Formula  Space group  Case  Functional  Ionization energy [eV]
TiP2S6  R3  sheet, 1 layer  HSEsol  7.05
InAl3P2As2  R3m  (11-20) surface, 8.0 Å thick film  HSE12+SOC  6.07
ordered Ge0.75Si0.25  P2_1/m  (110) surface, slab thickness 10.1 Å, H-passivated  HLE17  6.02
CdHg4S2Se3  Imm2  (100) surface, 6.4 Å thick film  r2SCAN meta-GGA  5.62
Y4N2STe2  C2/m  (110) surface, 11.1 Å thick film  DFT (PBEsol)  4.81
Na4CdAs2  R-3m  (11-20) surface, 12.8 Å thick film  DFT (PBEsol)  3.65
ordered Sn0.5Ge0.5Te  Fdd2  (100) surface, 15.1 Å thick film  DFT (PBEsol)  4.49
AlOCl  -  sheet  DFT (PBEsol)  8.07
Zn2NI  Pnma  (001) surface, 11.8 Å thick film  r2SCAN+D3(BJ)-ATM  6.29
In3Ga2P4Sb  Cm  (010) surface, 8.2 Å thick film  TM  5.17
AlBAs2  P-4m2  (100) surface, 16.4 Å thick film  TASK  4.82
RbK2Cl3  Immm  (010) surface, 12.7 Å film  DFT-LDA  6.34